Computed values

Si-terminated MnP-type NiSi(001) under a thin melt-quenched Al2O3 layer, layer of 49 atoms per nm², mean of 2 samples, cut with its top layer 0.59 Å above the next (Ni) layer, 103 Å² surface cell / DFT-r2SCAN (remark: a learned potential made the layer; the bare face reconstructs in this cell) / mean Ni-Al bond length between added atoms and the substrate 2.54 Å / mean Si-Al bond length between added atoms and the substrate 2.69 Å / mean Si-O bond length between added atoms and the substrate 1.69 Å